Simulation summary

As measured, AlN (F-43m) has a band gap of 5.4 eV (zincblende, 298 K). DFT (PBE) gives AlN (F-43m) a calculated energy gap of 3.3 eV.